tetragonal Ni₄Ga₃Al [P4/mmm]
functional: r²SCAN
field gradient Vzz (Al): 0.43 ×10²¹ V/m²
field gradient's asymmetry (Al): 0.00
quadrupole coupling size (Al): 1.53 MHz
highest NQR line (Al): 0.460 MHz

rhombohedral MgZn₇Ga₁₂ [R-3]
functional: r²SCAN
field gradient Vzz (Mg): 1.06 ×10²¹ V/m²
field gradient's asymmetry (Mg): 0.00
quadrupole coupling size (Mg): 5.10 MHz
highest NQR line (Mg): 1.53 MHz

monoclinic La₃PtIn [C2/m]
functional: r²SCAN
field gradient Vzz (In): 7.09 ×10²¹ V/m²
field gradient's asymmetry (In): 0.07
quadrupole coupling size (In): 132 MHz
highest NQR line (In): 22.0 MHz

monoclinic SrRuSn₂ [P2₁/m]
functional: r²SCAN
field gradient Vzz (Sr): -2.27 ×10²¹ V/m²
field gradient's asymmetry (Sr): 0.96
quadrupole coupling size (Sr): 16.8 MHz
highest NQR line (Sr): 2.57 MHz
field gradient Vzz (Ru): -2.95 ×10²¹ V/m²
field gradient's asymmetry (Ru): 0.57

triclinic La₅MnOs₃O₁₆ [P-1]
functional: r2SCAN+U
field gradient Vzz (Mn): -1.19 ×10²¹ V/m²
field gradient's asymmetry (Mn): 0.79
quadrupole coupling size (Mn): 9.53 MHz
highest NQR line (Mn): 2.61 MHz

La3RhIn3Ge2 [P-62m]
functional: r²SCAN
field gradient Vzz (La): -2.86 ×10²¹ V/m²
field gradient's asymmetry (La): 0.47
quadrupole coupling size (La): 14.3 MHz
highest NQR line (La): 2.98 MHz
field gradient Vzz (Rh): 4.21 ×10²¹ V/m²
field gradient's asymmetry (Rh): 0.00

Pd2Pt2SeS3 [P-4m2]
functional: r²SCAN
field gradient Vzz (Se): 10.8 ×10²¹ V/m²
field gradient's asymmetry (Se): 0.00

orthorhombic RbMgAlF₆ [Imma]
functional: r²SCAN
field gradient Vzz (Rb): -0.54 ×10²¹ V/m²
field gradient's asymmetry (Rb): 0.96
quadrupole coupling size (Rb): 1.74 MHz
highest NQR line (Rb): 0.998 MHz
field gradient Vzz (Mg): -1.10 ×10²¹ V/m²
field gradient's asymmetry (Mg): 0.28